hybrid DFT (HSE06) gives arsenic at the oxygen position (As_O) in alpha-Al2O3 [R-3c, No. 167] (lowest-energy configuration for each charge state) (remark: the supercell may bias an open shell's anisotropy; not checked against measurements) a (0/-1) charge transition level above the VBM at -1.5% hydrostatic volume change of 4.737 eV, a (0/-1) charge transition level above the VBM at +1.5% hydrostatic volume change of 4.589 eV, a thermodynamic transition level ε(0/-1) relative to the valence band maximum under -2% biaxial strain in the (001) plane of 4.760 eV, a thermodynamic transition level ε(0/-1) relative to the valence band maximum under +2% biaxial strain in the (001) plane of 4.374 eV, a CTL (0/-1) from the valence band edge at -1% strain, [100] uniaxial loading, most favourable orientation of 4.672 eV and a CTL (0/-1) from the valence band edge at +1% strain, [100] uniaxial loading, most favourable orientation of 4.624 eV.
r2SCAN+rVV10 gives the etch step *Ga + *NH2 + HF(g) → *Ga-F + NH3(g) (HF turning NH2 into NH3; once the site has reacted with 1 HF) on OH/H-terminated GaN(10-10) (one OH per surface Ga, one H per surface N) (0.99 nm² supercell) (remark: not checked against measurements; a higher saddle may lie on the way; the saddle covers only a later part of the step) an intrinsic activation barrier (referenced to the adsorbed reactants) of 1.09 eV and a TS energy relative to isolated reactants of 0.30 eV.
rev-vdW-DF2 predicts that NO* on Ni(111) (remark: this method missed its lab check on binding energies) has a ΔG_ads (harmonic approximation, 200 °C, 10 Pa) of -1.41 eV, a ΔG_ads (harmonic approximation, 300 °C, 10 Pa) of -1.16 eV and a ΔG_ads (harmonic approximation, 400 °C, 10 Pa) of -0.91 eV.
scalar-relativistic r2SCAN gives the isolated neutral He–Mn diatomic system (different orbitals for different spins, lowest state found) (remark: spin-contaminated, so the true ground state's may differ) a net number of unpaired spins at a separation of 0.35 Å of 1, a net number of unpaired spins at a separation of 0.4 Å of 1, a net number of unpaired spins at a separation of 0.45 Å of 1, a net number of unpaired spins at a separation of 0.5 Å of 1, a net number of unpaired spins at a separation of 0.6 Å of 1 and a net number of unpaired spins at a separation of 0.7 Å of 1.
harmonic transition-state theory on optB88-vdW//rev-vdW-DF2 predicts that Ni(CO)4* → Ni(CO)3* + CO* on Al/Ni-terminated NiAl(110) (remark: the same calculation in rev-vdW-DF2 missed its lab check on barriers) has a log10 of the rate constant of the forward reaction in s⁻¹ at 200 °C of 10.3, a log10 of the rate constant of the forward reaction in s⁻¹ at 300 °C of 10.7, a log10 of the rate constant of the forward reaction in s⁻¹ at 400 °C of 10.9, a log10 of the reverse rate coefficient in s⁻¹ per surface site at 300 °C, for unit coverages of the reacting species of -1.9 and a log10 of the reactive sticking coefficient at 300 °C of -1.7.
DFT-LDA predicts that vacancy-compensated Sr-doped Pca2₁ Hf0.75Zr0.25O2, Sr on 6.25% of cation sites and vacancies on 3.12% of O sites (no applied stress, random alloy modelled by one Hf23Zr7Sr2O62 SQS, single-domain, axis convention: 1 the longest axis, 3 parallel to P on the fluorite-referenced branch) (remark: not checked against measurements) has a stiffness tensor element c44 of 88 GPa, a stiffness tensor element c55 of 83 GPa and a stiffness tensor element c66 of 112 GPa.
hybrid DFT (HSE06) gives copper at the silicon position (Cu_Si) in 4H-SiC [P6_3mc, No. 186] (4H polytype, charge -2, spin 1/2, on the hexagonal site of Si, about Cs symmetry, nucleus: Si with 4 C at 1.85 to 1.91 Å, 3.05 Å from the atom with the most spin, mean of 2 alike) a site spin magnetisation (Voronoi-cell integration) of 0.013 electrons, an integrated s spin density inside the atomic PAW sphere of -0.001 electrons, a Np↑ − Np↓ in the atom's PAW sphere of -0.001 electrons and a d-orbital spin population in the atom's PAW sphere of 0.008 electrons.
hybrid DFT (HSE06) predicts that zinc atom replacing tin in a free-standing 1T-SnS2 monolayer (remark: a lower bound, as the guest's own compounds aren't counted; not checked against measurements) has a neutral-state formation energy at Sn-rich chemical potentials, with hexagonal close-packed zinc as the Zn source of 1.41 eV and a neutral-state formation energy at S-rich chemical potentials, with hexagonal close-packed zinc as the Zn source of 0.05 eV.
rev-vdW-DF2//r2SCAN+rVV10 gives the reaction SiH2Cl2(g) → SiHCl2* + H* (dissociative adsorption; SiHCl2 goes to the Ge atom and H to the Si atom) at the two atoms of one dimer (bare Si and bare Ge) on unpassivated, adsorbate-free Si(001) surface, 2×1 (surface cell area 2.36 nm²) (remark: not checked against measurements) an energy of adsorption before reaction, with negative values for bound states of -0.50 eV and a reaction energy from separated reactants to product of -1.79 eV.
r2SCAN+rVV10 gives one lithium atom on a suspended hexagonal BN single layer with a four-atom nanopore centred on a missing B site, its three neighbours also missing (remark: this method missed its lab check) a depth of the deepest binding site below the free-atom energy (positive if bound) of 1.40 eV, a most favourable site energy per Li atom relative to bulk Li of 0.22 eV and a most favorable site energy, adatom on the perfect sheet as reference of -1.26 eV.
hybrid DFT (HSE06) gives an arsenic–vacancy defect pair (As_Si–V_O) in α-quartz SiO2 (total spin moment of 1 μB in the +2 charge state and 0 μB in the +1 charge state, with a metastable structure in the +2 charge state) (remark: from an extrapolated curve; such barriers missed their lab check, and real ones can be far lower) a Marcus barrier for hole capture in charge state +1 of 0.16 eV.
harmonic transition-state theory on rev-vdW-DF2 gives the reaction Al(CH3)3* → Al(CH3)2* + CH3* on Al-terminated θ-CuAl2(001) precovered with 1.6 dmap per nm² (1.83 nm² cell, dmap: 1-dimethylamino-2-propoxide) (remark: this method missed its lab check on clean surfaces' barriers; the layer rearranges into a higher form than its reference, and a lower one may exist; may be too fast, as any rise to the separated fragments isn't counted) a log10 of the rate constant of the forward reaction in s⁻¹ at 200 °C of 10.0, a log10 of the rate constant of the forward reaction in s⁻¹ at 300 °C of 10.4, a log10 of the rate constant of the forward reaction in s⁻¹ at 400 °C of 10.8 and a log10 of the unblocked reaction probability per gas-surface encounter at 300 °C (no blocking by the layer) of -0.4.
r2SCAN+rVV10 gives monoclinic (P21/c) HfO2 with Gd on 12.5% of the cation sites and compensating vacancies on 3.12% of the O sites (clamped to the polar phase's (111) plane at +2% biaxial strain, in its own lowest orientation, one quasi-random Hf28Gd4O62 cell) (remark: not checked against measurements) an average clamped static dielectric constant of 18.2, a static ε^S33 in the film frame, long axis at ~55° and twofold axis at ~55° to the film normal, normal within the obtuse monoclinic angle of 18.7, a ⟨ε∞⟩ of 4.60, a lowest principal clamped static permittivity ε^S of 15.8, a second-largest principal static permittivity at constant strain of 18.7 and a largest principal low-frequency dielectric constant, clamped (fixed strain) of 19.9.
ωB97M-V/SMD//B3LYP-D4 gives the aqueous Ge–Si cleavage reaction between OH⁻ and Ge(OSiH3)(SiH3)2-SiH3 (a molecular model of SiGe with a native oxide overlayer) (with 3 extra explicit water molecules and 1 M etchant, via an associative route) (remark: this method missed its lab check; rough, as its top isn't a saddle; ωB97M-V's barriers for Ge and SiGe are far above those from measured etch rates) a gas-phase electronic contribution to ΔG‡ at 25 °C of 19.0 kJ/mol, an implicit solvation contribution to the free energy barrier at 25 °C of 20.0 kJ/mol, a contribution of the zero-point energy change to the free energy of activation at 25 °C of 5.8 kJ/mol, a ΔH‡_thermal (25 °C, excl. ZPE) of 2.9 kJ/mol and an entropy term (-TΔS) of the free energy barrier at 25 °C of 46.3 kJ/mol.
DFT (r2SCAN) gives zirconium at the silicon position (Zr_Si) in beta-Si3N4 a distance between Zr and its nearest neighbor N in the 0 charge state of 2.00 angstrom, a Zr off-site displacement, q = 0 of 0.16 angstrom, a distance between Zr and its nearest neighbor N in the -1 charge state of 2.02 angstrom, a Zr off-site displacement, q = -1 of 0.32 angstrom, a distance between Zr and its nearest neighbor N in the -2 charge state of 2.02 angstrom and a Zr off-site displacement, q = -2 of 0.34 angstrom.
r2SCAN-D4//ωB97X-D3(BJ) predicts that gas-phase negative ion formation via e⁻ + TeCl2 → TeCl⁻ + Cl (remark: not checked against measurements) has a minimum energy thermochemically required for the reaction at 0 K of 0.32 eV.
DFT (r2SCAN) gives the Mg-decorated Σ5 (310)[001] symmetric tilt grain boundary in bcc Mo (with 1.27 solute atoms per square nanometre) (remark: this method missed its lab check) a segregation energy at the most stable site, relative to the most stable site in bulk Mo (negative = bound) of -0.23 eV.
r2SCAN+rVV10 predicts that the reaction C6H6N* + H2 → aniline + H* at a full inhibitor layer of aniline (bound by aniline + OH* → C6H6N* + H2O; 2.3 per nm²) on hydroxylated monoclinic ZrO2(-111), with 4.5 bridging OH per nm² (1.33 nm² cell) has a newly formed H-Zr bond length in the product of 1.95 angstrom.
DFT (PBEsol) predicts that scandium-doped wurtzite AlN (25% of cation sites) ((0001)-oriented film at +2% epitaxial strain, biaxial, one Al36Sc12N48 special quasirandom structure, uniform switching through the hexagonal layered (h-BN-type) phase) has a switched charge density along c divided by two (Ps) of 101.3 μC cm⁻².
r2SCAN+rVV10 gives wurtzite AlN with Sc on 8.33% of the cation sites (stress-free, one quasi-random Al44Sc4N48 cell, lowest unconstrained path found for polarization reversal in 48 formula units) (remark: not checked against measurements) a polarization switching barrier of 83.0 meV per formula unit.
a collision-limit estimate on PBE0-D3(BJ) gives the gas-phase reaction CaH2 → CaH + H (remark: not checked against measurements) a log10 k∞ (s⁻¹), upper bound, 200 °C of -10.7, a log10 k∞ (s⁻¹), upper bound, 300 °C of -6.1 and a log10 k∞ (s⁻¹), upper bound, 400 °C of -2.9.
PBEsol ΔSCF on r2SCAN+rVV10 geometries gives a surface Ni atom (bonded to 4 Si, and to Cl and Mo of the adsorbate; 0.4 Å above the adsorbate-free surface's top heavy atom) beside intact adsorbed MoO2Cl2 on pristine NiSi(010) in the Pnma setting with b as the smallest lattice parameter (areal coverage of 0.89 per square nanometer) (remark: its lab check passed, but had no case like this; the thin slab distorts; the surface is metastable, as it has a lower form; its calibration, in a metal, may not carry over) a BE(Ni 2p3/2) relative to the Fermi edge with single-line experimental calibration of 852.88 eV.
ωB97M-V/C-PCM//B3LYP-D4 predicts that the aqueous cleavage of the Si-Si bond of SiHF-Si on an edge of a ten-atom cage cut from silicon and capped with H, as on a (100) face (a cluster model of silicon) by F⁻ (3 further explicit waters, etchant at 1 mol/L, associative path) (remark: this method missed its lab check; no saddle was found, so a constrained structure stands in for it) has a G_rel of the second TS (Si–Si bond rupture, 25 °C, zero at the isolated reactants) of 33.5 kJ/mol.
DD-r2SCAN predicts that a hydrogen–hydrogen defect pair (H_i–H_i) in monoclinic HfO2 [P2_1/c, No. 14] (lowest-energy configuration for each charge state) (remark: the pair may not be bound; not checked against measurements) has a ΔV_rel (q = +2, EF = EV) of -0.4 Å³, a V_rel (q = +2, EF = CBM) of 2.1 Å³, a strain derivative of the defect formation energy, dE_f/dε, for biaxial tension in the (001) plane, q = +2, EF at the VBM of -77 meV/% and a strain sensitivity of the charged-state formation energy at the VBM, q = +2, uniaxial tensile stress along [100], signed per unit tensile strain of 60 meV/%.